Compound, Symmetry, Functional, Result
Zr2ON2, P1, DFT (r2SCAN), occupation n_4d per Zr atom 1.9; barycentre of the filled part of the Zr 4d band referenced to the valence band edge E_v -3.26 eV; occupation n_2p per O atom 4.9; barycentre of the filled part of the O 2p band referenced to the valence band edge E_v -3.61 eV; occupation n_2p per N atom 4.2; barycentre of the filled part of the N 2p band referenced to the valence band edge E_v -2.24 eV
C₆H₂O₂Cl₄·3H₂O, "P1̄, No. 2", r2SCAN+rVV10, occupation n_2p per C atom 2.4; barycentre of the filled part of the C 2p band referenced to the valence band edge E_v -5.94 eV; occupation n_1s per H atom 0.4; barycentre of the filled part of the H 1s band referenced to the valence band edge E_v -8.25 eV; occupation n_2p per O atom 4.9; barycentre of the filled part of the O 2p band referenced to the valence band edge E_v -5.20 eV
C₁₀H₁₄O, "Cmc2₁, No. 36", r2SCAN+rVV10, occupation n_2p per C atom 2.9; barycentre of the filled part of the C 2p band referenced to the valence band edge E_v -4.72 eV; occupation n_1s per H atom 0.7; barycentre of the filled part of the H 1s band referenced to the valence band edge E_v -5.04 eV; occupation n_2p per O atom 4.6; barycentre of the filled part of the O 2p band referenced to the valence band edge E_v -3.56 eV
HfN₄Sc₂Ti, "P2/m, No. 10", DFT (r2SCAN), occupation n_2p per N atom 4.2; barycentre of the filled part of the N 2p band referenced to the Fermi energy -4.82 eV
CrF₆Gd, "R3̄, No. 148", r2SCAN+U, occupation n_5d per Gd atom 0.9; barycentre of the filled part of the Gd 5d band referenced to the valence band edge E_v -4.10 eV; occupation n_4f per Gd atom 7.1; barycentre of the filled part of the Gd 4f band referenced to the valence band edge E_v -2.48 eV; occupation n_3d per Cr atom 3.8; barycentre of the filled part of the Cr 3d band referenced to the valence band edge E_v -1.96 eV
TlCdInBr4, P21/m, r2SCAN+rVV10, occupation n_6s per Tl atom 2.0; barycentre of the filled part of the Tl 6s band referenced to the valence band edge E_v -3.91 eV; occupation n_6p per Tl atom 0.8; occupation n_4d per Cd atom 10; barycentre of the filled part of the Cd 4d band referenced to the valence band edge E_v -7.92 eV; occupation n_5s per In atom 1.9
CeCuSn, "P6₃/mmc, No. 194", DFT (r2SCAN), occupation n_5s per Sn atom 1.4; barycentre of the filled part of the Sn 5s band referenced to the Fermi energy -7.57 eV; occupation n_5p per Sn atom 3.3; barycentre of the filled part of the Sn 5p band referenced to the Fermi energy -2.07 eV
NSc₃Zn, "Imma, No. 74", DFT (r2SCAN), occupation n_3d per Sc atom 1.9; barycentre of the filled part of the Sc 3d band referenced to the Fermi energy -1.90 eV; occupation n_3d per Zn atom 9.9; barycentre of the filled part of the Zn 3d band referenced to the Fermi energy -6.88 eV; occupation n_2p per N atom 4.3; barycentre of the filled part of the N 2p band referenced to the Fermi energy -4.30 eV
AgBiO(SeO4), C2/c, DFT (r2SCAN), occupation n_4d per Ag atom 9.9; barycentre of the filled part of the Ag 4d band referenced to the valence band edge E_v -2.61 eV; occupation n_6s per Bi atom 1.8; barycentre of the filled part of the Bi 6s band referenced to the valence band edge E_v -9.22 eV; occupation n_6p per Bi atom 1.2; barycentre of the filled part of the Bi 6p band referenced to the valence band edge E_v -5.04 eV
As₅AtTe₇, "Cm, No. 8", r2SCAN+rVV10, occupation n_5p per Te atom 4.1; barycentre of the filled part of the Te 5p band referenced to the valence band edge E_v -2.66 eV; occupation n_6p per At atom 5.0; barycentre of the filled part of the At 6p band referenced to the valence band edge E_v -2.52 eV
AgRb₂TaTe₄, "Fddd, No. 70", r2SCAN+rVV10, occupation n_5s per Te atom 1.8; barycentre of the filled part of the Te 5s band referenced to the valence band edge E_v -10.44 eV; occupation n_5p per Te atom 4.6; barycentre of the filled part of the Te 5p band referenced to the valence band edge E_v -1.86 eV
C₁₄H₁₆N₂O₆, "P2₁/c, No. 14", r2SCAN+rVV10, occupation n_2p per N atom 3.7; barycentre of the filled part of the N 2p band referenced to the valence band edge E_v -4.98 eV
C11H17CdCl2N3, P-1, r2SCAN+rVV10, occupation n_2p per N atom 3.5; barycentre of the filled part of the N 2p band referenced to the valence band edge E_v -4.20 eV; occupation n_1s per H atom 0.7; barycentre of the filled part of the H 1s band referenced to the valence band edge E_v -5.25 eV; occupation n_4d per Cd atom 10; barycentre of the filled part of the Cd 4d band referenced to the valence band edge E_v -6.59 eV
Br₂Cl₅Mn₂Rb₃, "I4/mmm, No. 139", r2SCAN+U+rVV10, occupation n_3p per Cl atom 5.7; barycentre of the filled part of the Cl 3p band referenced to the valence band edge E_v -2.08 eV
MnTe₂Zn, "P4̄m2, No. 115", r2SCAN+rVV10, occupation n_3d per Zn atom 10; barycentre of the filled part of the Zn 3d band referenced to the valence band edge E_v -6.64 eV; occupation n_3d per Mn atom 5.4; barycentre of the filled part of the Mn 3d band referenced to the valence band edge E_v -2.73 eV; occupation n_5s per Te atom 1.8; barycentre of the filled part of the Te 5s band referenced to the valence band edge E_v -10.77 eV
Cu₂GaPd₄, "P1, No. 1", DFT (r2SCAN), occupation n_4d per Pd atom 9.4; barycentre of the filled part of the Pd 4d band referenced to the Fermi energy -2.85 eV; occupation n_3d per Cu atom 9.8; barycentre of the filled part of the Cu 3d band referenced to the Fermi energy -2.33 eV; occupation n_4s per Ga atom 1.2; barycentre of the filled part of the Ga 4s band referenced to the Fermi energy -6.99 eV
36H-silicon carbide, -, DFT (r2SCAN), occupation n_3p per Si atom 2.0; occupation n_2p per C atom 3.8; barycentre of the filled part of the C 2p band referenced to the valence band edge E_v -3.68 eV
BaBi2O6, P-31m, DFT (r2SCAN), occupation n_2p per O atom 5.0; barycentre of the filled part of the O 2p band referenced to the valence band edge E_v -1.35 eV
Ge₃LaSr, "Cmcm, No. 63", DFT (r2SCAN), occupation n_5d per La atom 2.1; barycentre of the filled part of the La 5d band referenced to the Fermi energy -2.25 eV; occupation n_4f per La atom 0.2; barycentre of the filled part of the La 4f band referenced to the Fermi energy -1.22 eV; occupation n_4s per Ge atom 1.5; barycentre of the filled part of the Ge 4s band referenced to the Fermi energy -8.61 eV
Fe₄GaGe₃, "R3, No. 146", DFT (r2SCAN), occupation n_3d per Fe atom 6.9; barycentre of the filled part of the Fe 3d band referenced to the Fermi energy -2.59 eV; occupation n_4s per Ga atom 1.2; barycentre of the filled part of the Ga 4s band referenced to the Fermi energy -7.19 eV; occupation n_4p per Ga atom 2.4; barycentre of the filled part of the Ga 4p band referenced to the Fermi energy -4.63 eV
C₈H₁₀Cl₂O₄Pb₂, "P2₁/c, No. 14", r2SCAN+rVV10, occupation n_2p per C atom 2.7; barycentre of the filled part of the C 2p band referenced to the valence band edge E_v -4.36 eV; occupation n_2p per O atom 4.7; barycentre of the filled part of the O 2p band referenced to the valence band edge E_v -3.25 eV; occupation n_3p per Cl atom 5.5; barycentre of the filled part of the Cl 3p band referenced to the valence band edge E_v -1.61 eV
Pb3V2O8, P21/c, DFT (r2SCAN), occupation n_6s per Pb atom 1.8; barycentre of the filled part of the Pb 6s band referenced to the valence band edge E_v -5.22 eV; occupation n_6p per Pb atom 0.8; barycentre of the filled part of the Pb 6p band referenced to the valence band edge E_v -3.09 eV; occupation n_3d per V atom 3.0; barycentre of the filled part of the V 3d band referenced to the valence band edge E_v -3.14 eV
NbTi₅Zn₂, "I4/mmm, No. 139", DFT (r2SCAN), occupation n_3d per Ti atom 3.0; barycentre of the filled part of the Ti 3d band referenced to the Fermi energy -1.20 eV; occupation n_4d per Nb atom 4.7; barycentre of the filled part of the Nb 4d band referenced to the Fermi energy -1.42 eV; occupation n_3d per Zn atom 9.9; barycentre of the filled part of the Zn 3d band referenced to the Fermi energy -7.13 eV
FFeNbO₃, "P2₁/m, No. 11", r2SCAN+U, occupation n_2p per F atom 5.7; barycentre of the filled part of the F 2p band referenced to the valence band edge E_v -4.88 eV